Formula, Space group, System, Method, Remark, CBM depth below vacuum [eV]
ScAlO3, P21/m, "(010) surface, 11.3 Å film", hybrid DFT (HSE06), -, 1.4
TiVO4 (titanium vanadium oxide), #20, "(110) face, 9.2 Å slab", HSEsol, "doubtful: the cells may differ in a second way, such as a distortion that only some of them made, so their differences needn't come from the stated change", 4.3
In4S3Se3, C2, "(100) surface, 14.7 Å film", TM, -, 5.2
ilmenite MgTiO3, -, "(10-11) face, 16.7 Å slab", DFT (LDA), -, 3.1
ScBi4SbTe9, Cm, "sheet, 1 layer", HSE06+D3(BJ), doubtful, 4.2
LuBiO4, P21/c, "(100) surface, 7.6 Å film", hybrid DFT (HSE06), -, 4.7
RbHS, #11, "(010) face, 15.1 Å slab", hybrid DFT (HSE06), -, 1.4
KCaAs (potassium calcium arsenide), #129, "(100) face, 5.1 Å slab", DFT (r2SCAN), -, 1.6